Simulation summary

At the DFT (LDA) level, layered hexagonal (held flat) Al0.67Sc0.33N with Ga on 8.33% of the cation sites (clamped to the wurtzite phase's (0001) plane at -3% biaxial strain, one quasi-random Al28Sc16Ga4N48 cell) (remark: not checked against measurements) shows a ΔE relative to the wurtzite film of 434.1 meV per formula unit.
At the scalar-relativistic r2SCAN level, the isolated neutral Y–Pt diatomic system (lowest-energy electronic solution found) shows a highest occupied molecular orbital energy at a separation of 1.4 Å of -3.05 eV, a highest occupied molecular orbital energy at a separation of 1.5 Å of -3.11 eV, a highest occupied molecular orbital energy at a separation of 1.6 Å of -3.17 eV, a highest occupied molecular orbital energy at a separation of 1.8 Å of -3.31 eV and a highest occupied molecular orbital energy at a separation of 2 Å of -3.50 eV.
According to scalar-relativistic ωB97M-V, an isolated pair of neutral Be and P atoms (lowest electronic state found, relative to the separate atoms) (remark: not checked against measurements) has a pair potential V(r) at r = 0.07 Å of 7858.3 eV, a pair potential V(r) at r = 0.1 Å of 4683.3 eV, a pair potential V(r) at r = 0.125 Å of 3295.6 eV, a pair potential V(r) at r = 0.15 Å of 2437.3 eV, a pair potential V(r) at r = 0.2 Å of 1485.5 eV and a pair potential V(r) at r = 0.25 Å of 997.5 eV.
According to CCSD(T)//ωB97X-D3(BJ), the dissociation of an isolated IrO2H molecule into IrO2 and H⁻ upon capture of a free electron (remark: not checked against measurements; some of this molecule's thresholds have a large triples correction) has a thermodynamic threshold (T = 0 K) of 2.80 eV.